First-principles data

- PH$_3$/(2×1)-O/W(110) with half a monolayer of threefold-site O, coverage 0.88 per nm², reacted: split into PH2 (on W) and H (on W), 1 P-H bond opened: vdW-DF2 (remark: not checked against measurements; other products may be lower) reactive chemisorption energy, gas-phase reference (negative = exothermic) -0.91 eV
- amorphous InGaZnO$_4$ with 6.9 OH per 100 Å² of surface, reaction [C4H9S]* + HfCl4 → Cl* + [C4H9S]HfCl3 at a full inhibitor layer of butanethiol (bound by BuSH + OH* → C4H9S* + H2O; 5.2 per nm²), 1.16 nm² surface unit cell, gas-phase pressure of 10 Pa: transition-state theory on r2SCAN+rVV10 (remark: not checked against measurements; from a constrained structure, not a true saddle; in the adsorbed product the ligand only bridges to the surface; one patch of a glass that a learned potential made; the separated products may be too high; the slab has a lower form; with estimated vibrations) base-10 logarithm of the per-site net rate in s⁻¹ at 150 °C, assuming no competing reactions 0.8, base-10 logarithm of the per-site net rate in s⁻¹ at 250 °C, assuming no competing reactions 0.2, base-10 logarithm of the per-site net rate in s⁻¹ at 350 °C, assuming no competing reactions -0.1
- amorphous-phase Al$_2$SiO$_5$, one H2O molecule, at the bottleneck of one simulation cell, within a ring of 3 Al, 4 Si and 7 O, centered 1.45 Å from the nearest atom of the unperturbed glass, shortest contact H···O 1.71 Å: transition-state theory on r2SCAN+rVV10 (remark: not checked against measurements; a learned potential made the glass; for the intact gas, which may also react with the glass; uncertain by an order of magnitude or more; a real film may be far more permeable) log₁₀[P/(mol m⁻¹ s⁻¹ Pa⁻¹)] (that cell, dilute gas, 200 °C) -28.4, log₁₀[P/(mol m⁻¹ s⁻¹ Pa⁻¹)] (that cell, dilute gas, 400 °C) -24.8, log₁₀[P/(mol m⁻¹ s⁻¹ Pa⁻¹)] (that cell, dilute gas, 900 °C) -21.0
- HCl-dosed m-HfO$_2$($\bar{1}$11), initially clean, at an uptake of 1.5 HCl nm⁻², 1.31 nm² surface cell: r2SCAN+rVV10 initial-state mean Bader charge of the surface hafnium atoms that go on to bond 1 added Cl 2.69 e, avg. Bader partial charge, surface Hf carrying 1 added Cl, after modification 2.69 e, initial mean bond distance to back-bonded O neighbours, intact bonds, for surface Hf that takes up 1 added Cl 2.098 Å, average length of the unbroken Hf–O back bonds after surface modification, for surface Hf atoms with 1 added Cl attached 2.151 Å
- bixbyite In$_2$O$_3$ (Ia$\bar{3}$, #206), substitutional F impurity at the O site, defect charge of +1: hybrid DFT (HSE06) distance between F and its 4th closest In neighbour 2.43 Å, F–In stretching force constant for the 4th nearest In atom 0.2 eV/Å²
- amorphous multicomponent oxide with In, Ga and Zn cations in a mole ratio of 10:1:1, O atom (bonded to 3 In and 1 Zn; 3.85 Å from the defect) at an O vacancy holding one H (charge -1; as H on metal; the missing O was bonded to 4 In; nearest metals In at 1.7 Å, In at 1.9 Å, In at 2.2 Å, In at 3.1 Å and In at 3.7 Å): DFT (r2SCAN) (remark: such values missed their lab check; a learned potential made the glass; it may ionize in a larger cell; metals trap two of the electrons, and in HSE06 such forms are almost never as stable as charge +1) ¹⁷O C_Q -2.87 MHz, η$_Q$ 0.06
- adsorbate-free Rh(111), C atom (in C6H14NSi; bonded to H, N and 2 C; one of 2 alike) of reacted SiH3(NiPr2) (split into C6H14NSi (on Rh) and 3 × H (on Rh)), adsorbate coverage of 1.01 per nm²: RPBE ΔSCF on r2SCAN+rVV10 geometries (remark: its lab check passed, but had no case like this; other products may be lower; the hole is probably overscreened in this small cell; a charge-transfer final state, so the main line may lie higher) C 1s binding energy (referenced to the Fermi level, calibrated to one measured line) 285.88 eV
- the gas-phase dissociation Se(NMe2)(OH) → Se(NMe2) + OH: B2GP-PLYP-D3(BJ)//ωB97X-D3(BJ) (remark: not checked against measurements) energy required to break the bond at T = 0 K 2.52 eV
- α-cristobalite SiO2(101) with 4.9 single silanols per nm², reaction O-H* + Si2H6 → O-SiH2(SiH3)* + H2 (first ligand exchange), 1.63 nm² cell: transition-state theory on r2SCAN+rVV10 (remark: this method missed its lab check on barriers) log10 reaction rate (s⁻¹ per free site, from the gas, 1 Torr, 100 °C) -15.7, log10 reaction rate (s⁻¹ per free site, from the gas, 1 Torr, 200 °C) -12.1, log10 reaction rate (s⁻¹ per free site, from the gas, 1 Torr, 300 °C) -9.8, log10 reaction rate (s⁻¹ per free site, from the gas, 1 Torr, 400 °C) -8.1, log10 of the rate constant (s⁻¹) for reaction from the adsorbed state at 100 °C -9.6, log10 of the rate constant (s⁻¹) for reaction from the adsorbed state at 200 °C -5.2
- bare TiN(100), bis(cyclopentadienyl)ruthenium adsorbed on a full inhibitor layer of trimethoxy(propyl)silane (bound by Si(nPr)(OMe)3 → SiC5H13O2* + CH3O*; 1.7 per nm²), 1.78 nm² cell: r2SCAN+rVV10 (remark: not checked against measurements) ΔE$_{ads}$ for the molecularly adsorbed state (negative = stable) -0.49 eV
- the reaction chain-C6* → 2 CCC* on Si-terminated IrSi(011) (axes b < a < c), chain-C6: a chain of bare carbon atoms: optB88-vdW//rev-vdW-DF2 (remark: not checked against measurements) surface reaction energy ΔE, each adsorbate in its own cell 0.99 eV
- clean Si(001)-2×1 (4-dimer supercell), reaction Si2H6(g) → SiH3* + SiH3* (dissociative adsorption; the two halves go to facing atoms of two dimer rows) at whichever two nearby dimer atoms give the lowest path (bare Si and bare Si), 1.18 nm² surface cell: RPBE//r2SCAN+rVV10 (remark: not checked against measurements; a state with two lone dangling bonds may have a lower, spin-polarized form; its electronic state is in doubt) E(product) − E(separated reactants) -1.25 eV
- dissociative ionization of gaseous FeH(CO)$_4$ into Fe(CO)$_4$ + H⁺ + 2 e⁻ by electron impact: r2SCAN-D4//ωB97X-D3(BJ) (remark: not checked against measurements; a ground state's spin is unsure) 0 K thermochemical limit for the reaction 16.20 eV
- clean copper (111) surface, HfCl4 adsorbed on a full inhibitor layer of 3-hexyne (bound by hexyne → C6H9* + ½ H2; 2.7 per nm²), 1.48 nm² supercell: transition-state theory on r2SCAN+rVV10 (remark: not checked against measurements; the inhibitors move aside, over an unknown barrier; with estimated vibrations) Arrhenius activation energy of molecular desorption at 250 °C 0.90 eV, log10(ν$_{des}$ / s⁻¹) for desorption of the intact molecule at 250 °C 16.8, 150 °C rate constant for desorption as the intact molecule, as log10(k/s⁻¹) 6.1, 250 °C rate constant for desorption as the intact molecule, as log10(k/s⁻¹) 8.2, 350 °C rate constant for desorption as the intact molecule, as log10(k/s⁻¹) 9.5
- Si-doped t-Hf$_{0.5}$Zr$_{0.5}$O$_2$ (P42/nmc) with 3.12% cation substitution and 1.56% of O sites vacant, the vacancies left uncompensated, cell and ions relaxed to zero stress, single Zr$_{16}$Hf$_{15}$SiO$_{63}$ SQS cell: r2SCAN+rVV10 cell volume per cation 33.06 Å^3
- adsorbate-free Ru(0001), S atom (bonded to 4 F, and to 2 Ru of the surface) of intact adsorbed SF4, adsorbate coverage of 0.99 per nm²: PBEsol ΔSCF on r2SCAN+rVV10 geometries (remark: not checked against measurements; at best metastable, as a reacted form is lower) XPS chemical shift of S 2p3/2 vs. S bonded to 4 F in SF$_4$(g) (adsorbate-free surface work function added) -5.61 eV
- Al$_2$O$_3$, primary knock-on oxygen atom, corundum, CN = 4 (Al), 190 atoms, 0 K, PKA direction [-0.57 1 -0.43 -0.25], 48° off a PKA-to-ligand vector, impact parameter b = 1.1 Å to O 4.5 Å ahead: r2SCAN molecular dynamics (remark: not checked against measurements) stored energy of the relaxed damage for a recoil energy of 32.6 eV 11.27 eV, stored energy of the relaxed damage for a recoil energy of 35.7 eV 11.27 eV
- Ti-alloyed polar Pca2₁ Hf$_{0.5}$Zr$_{0.5}$O$_2$ with Ti on 6.25% of cation sites, (001) layer strained biaxially by +3%, random alloy modelled by a single Hf$_{15}$Zr$_{15}$Ti$_2$O$_{64}$ SQS, no domain walls, long axis as 1 and polarization direction as 3, fluorite taken as the nonpolar reference: DFT (PBEsol) (remark: not checked against measurements) C$_{11}$ 100 GPa, C$_{22}$ 318 GPa, C$_{33}$ 317 GPa, C$_{23}$ 95 GPa, C$_{13}$ 28 GPa, C$_{12}$ 7 GPa
- surface reaction CHCHCC(C)O* + O* ⟶ CCHCC(C)O* + OH* on the Ir(211) slab: rev-vdW-DF2 C-H separation at the saddle point for the dissociating bond 1.33 Å, H–O distance in the transition state, forming bond 1.35 Å, absolute value of the transition-state imaginary frequency, frozen slab 1505 cm-1, net Bader charge of the adsorbate at the transition state -1.47 e, E$_{ZPE}$(TS) − E$_{ZPE}$(IS) -0.15 eV
- unsupported 8-cation-layer (100) slab cleaved from ferroelectric o-Hf$_{0.5}$Zr$_{0.5}$O$_2$ (Pca21), 2 H$_2$O adsorbed for every 26 Å² of each face, alternately stacked Hf and Zr planes, polar direction parallel to c: r2SCAN+rVV10 (remark: not checked against measurements) effective coordination number in cation layer 7, counted from the positively polarized surface 6.7, effective coordination number in cation layer 8, counted from the positively polarized surface 6.5
- production of OH⁻ plus Pb(OH)$_2$ by dissociative attachment of a free electron to vapor-phase Pb(OH)$_3$: r2SCAN-D4//ωB97X-D3(BJ) (remark: not checked against measurements) 0 K thermochemical limit for the reaction -0.53 eV
- Rh_5 cluster adsorbed on Pt(111), lowest-energy geometry found, no chemical reaction with the support: DFT (PBEsol) (remark: the same calculation in r2SCAN+rVV10 missed its lab check) energy gain per atom on clustering of isolated adatoms (positive if clustering is favorable) 0.76 eV, ΔE for detaching one adatom to infinite separation on the surface 1.16 eV, formation energy per atom relative to the bulk metal 1.12 eV, average binding energy per atom of the supported cluster, free-atom reference (positive = bound) 5.56 eV, fragmentation energy into adsorbed clusters of 3 and 2 atoms 1.38 eV
- amorphous multicomponent oxide with In, Ga and Zn cations in a mole ratio of 1:1:4, O atom (neighbours Ga at 1.80 Å (which has 4 O), Zn at 1.97 Å (4 O), In at 2.30 Å (6 O); 2.45 Å from the defect) at interstitial H (charge -1; as H on metal; nearest metals In at 1.8 Å, Ga at 2.4 Å, Zn at 2.6 Å, Zn at 2.7 Å and Ga at 3.3 Å): LAK on r2SCAN geometries (remark: such values missed their lab check; a learned potential made the glass; usually not the lowest form at this charge) ¹⁷O C_Q -3.83 MHz, η$_Q$ 0.87
- wurtzite GaN with Mg on 16.7% of the cation sites and Ge on 16.7% of the cation sites, stress-free, one quasi-random Ga32Mg8Ge8N48 cell: DFT-LDA (remark: the same calculation in r2SCAN+rVV10 missed its lab check) high-frequency dielectric constant perpendicular to the c axis 5.61, ε$_∞$ parallel to c 5.80
- RuAl (Pm$\bar{3}$m, #221), freestanding 0.98-nm-diameter nanowire oriented along the [110] direction, longitudinal transport at 300 K, one 24-atom Al$_{12}$Ru$_{12}$ unit per period: PBEsol on rescaled r2SCAN geometries (remark: not checked against measurements) G$_{ball}$ 7.37 G₀, ballistic conductance per unit area 0.760 ×10¹⁵ S/m², ballistic conductance per unit area normalised by its bulk value 0.555, ratio of electrical conductivity to that of the bulk for a common constant relaxation time 0.351, relative contribution of the majority spin channel to the total ballistic conductance 45 %
- SiC (P6$_3$mc, #186), 4H, uniaxial compressive stress along [10$\bar{1}$0]: DFT (r2SCAN) compressive true stress σ$_{true}$ at 12% compressive strain 63.3 GPa, compressive true stress σ$_{true}$ at 14% compressive strain 72.0 GPa, compressive true stress σ$_{true}$ at 16% compressive strain 76.7 GPa, compressive true stress σ$_{true}$ at 16.6% compressive strain 77.7 GPa, compressive true stress σ$_{true}$ at 17.3% compressive strain 77.8 GPa, compressive true stress σ$_{true}$ at 18% compressive strain 77.4 GPa
- *CH$_3$C(CH)CH$_3$ → *CH$_3$C(C)CH$_3$ + *H on TaSi$_2$(10$\bar{1}$2) (Si-terminated): harmonic transition-state theory on rev-vdW-DF2 (remark: this method missed its lab check on barriers) 200 °C forward rate constant, log10(k/s⁻¹) 4.6, 300 °C forward rate constant, log10(k/s⁻¹) 6.0, 400 °C forward rate constant, log10(k/s⁻¹) 7.0, log10 of the site-normalized backward rate constant in s⁻¹ at unit coverages, 300 °C 5.3
- NH3 adsorbed on Si-terminated tetragonal MoSi2(112): rev-vdW-DF2 (remark: this method missed its lab check on binding energies) free energy of adsorption with harmonic vibrational contributions at 200 °C and 10 Pa 0.21 eV, free energy of adsorption with harmonic vibrational contributions at 300 °C and 10 Pa 0.43 eV, free energy of adsorption with harmonic vibrational contributions at 400 °C and 10 Pa 0.64 eV
- detachment of N(CH$_3$)$_2$ from the Mo adatom of Mo(N(CH$_3$)$_2$)* on Mo(110), with N(CH$_3$)$_2$ remaining on the surface: r2SCAN+rVV10//rev-vdW-DF2 (remark: this method puts whole depositions too far uphill) surface reaction energy ΔE, each adsorbate in its own cell -0.15 eV
- Me-amd adsorbed on Ni(111), Me-amd: N,N'-dimethylacetamidinate: r2SCAN+rVV10//rev-vdW-DF2 (remark: the same calculation in rev-vdW-DF2 missed its lab check) ΔE$_f$ (vs. CH$_4$(g), NH$_3$(g), H$_2$(g)) 3.42 eV
- CaNi$_{12}$B$_6$ (R$\bar{3}$m, #166), crystal structure from r2SCAN: DFT (r2SCAN) ρλ along the a axis at constant λ 14.5 ×10⁻¹⁶ Ω m², c-axis ρ₀λ figure of merit in the constant-mean-free-path approximation 13.6 ×10⁻¹⁶ Ω m², ρλ product (constant mean free path, from the direction-averaged conductivity) 14.2 ×10⁻¹⁶ Ω m²
- gas-phase reaction NbBr → Nb + Br: a collision-limit estimate on r2SCAN-D4//PBE0-D3(BJ) (remark: not checked against measurements; spin-orbit coupling is treated only roughly) log10 of the upper-bound first-order rate constant (s⁻¹) in the high-pressure limit at 200 °C -26.6, log10 of the upper-bound first-order rate constant (s⁻¹) in the high-pressure limit at 300 °C -19.5, log10 of the upper-bound first-order rate constant (s⁻¹) in the high-pressure limit at 400 °C -14.4